* clean MgO(100) slab, Hf atom (in a molecule with no bond to the surface; bonded to 3 N and 5 C) of intact adsorbed HfCp(NMe2)3, adsorbed at a surface density of 0.71 × 10¹⁴ per cm²: PBEsol ΔSCF on r2SCAN+rVV10 geometries (remark: not checked against measurements; less sure for a transition metal in a compound) hafnium 4f7/2 binding energy minus that of hafnium bonded to 3 nitrogen and 5 carbon atoms in gaseous HfCp(NMe2)3 0.38 eV
* isolated Y atom dissolved in a-SiOC (9% C, no H), charge 0 e, most stable site in each amorphous cell, cell-averaged: r2SCAN meta-GGA (remark: the glass is a bond-switching model) Q$_{B}$(Y) 2.01 e, total magnetization 1 μ_B
* amorphous In-Ga oxide (In:Ga = 1:2), Ga atom (bonded to 6 O at 1.87 to 2.25 Å), defect-free, quenched sample 6: r2SCAN meta-GGA (remark: such values missed their lab check; a learned potential made the glass) ⁷¹Ga quadrupole coupling constant (C_Q) -27.7 MHz, EFG asymmetry parameter η 0.39
* a-In$_{2}$O$_{3}$, O atom (bonded to 4 In; 3.74 Å from the defect) at interstitial H (charge +1; as a hydroxyl; nearest metals In at 2.6 Å, In at 2.6 Å, In at 2.6 Å, In at 2.7 Å and In at 2.8 Å): r2SCAN meta-GGA (remark: such values missed their lab check; a learned potential made the glass) C_Q(¹⁷O) 1.50 MHz, EFG asymmetry parameter η 0.45
* Ba,Ta co-doped antipolar orthorhombic Pbca ZrO$_{2}$ with 6.25% Ba and 12.5% Ta on the cation sites, zero pressure, one Zr$_{26}$Ta$_{4}$Ba$_{2}$O$_{64}$ SQS: r2SCAN+rVV10 (remark: not checked against measurements) ΔE relative to the polar Pca2_1 phase -15.3 meV per formula unit
* 4H-SiC, boron at the silicon position neighboring scandium at the silicon position, 4H polytype, charge -1, Cs symmetry, local vibrational mode: the highest of 4, in a phonon gap: r2SCAN meta-GGA kinetic energy fraction of the mode localized on the larger contributor of the 2 C neighbors at 1.74 Å from the defect B 0.28, proportion of the vibrational mode's kinetic energy localised on the boron of the defect 0.16, kinetic energy fraction of the mode localized on the smaller contributor of the 2 C neighbors at 1.74 Å from the defect B 0.15, squared amplitude of the normalized mass-weighted eigenvector on a nearby C atom (larger value of 2 such atoms) 0.05, squared amplitude of the normalized mass-weighted eigenvector on a C atom 1.84 Å from the defect B 0.04, modal KE fraction (nearby C, lower value of 2) 0.04
* aqueous-phase ligand exchange [Zn(C$_{5}$H$_{7}$O$_{2}$)(H$_{2}$O)$_{4}$]⁺ + C$_{5}$H$_{7}$O$_{2}$⁻ → [Zn(C$_{5}$H$_{7}$O$_{2}$)$_{2}$(H$_{2}$O)$_{2}$] + 2 H$_{2}$O, ligand, in any protonation state: acetylacetonate: r2SCAN-D4/SMD//B3LYP-D4 with no outer waters (remark: the same calculation in ωB97M-V/SMD missed its lab check; the method's mean absolute error on like measurements is 10.1 log units) log10 of the association constant at 25 °C 11.1
* Re_6/AlN(10-10) (clean surface), most favorable adsorption geometry found, cluster unreacted with the surface: rev-vdW-DF2 (remark: the same calculation in r2SCAN+rVV10 missed its lab check; a larger cell may hold a lower, longer shape; the flat form isn't level) binding energy per atom relative to isolated adatoms (positive = bound) 2.88 eV, energy cost of splitting off one atom as an isolated adatom 4.44 eV, formation energy per atom with respect to bulk metal 2.31 eV, E$_{b}$/n relative to isolated gas-phase atoms (positive = bound) 5.78 eV, fragmentation energy into adsorbed clusters of 4 and 2 atoms 4.04 eV, fragmentation energy into adsorbed clusters of 3 and 3 atoms 4.93 eV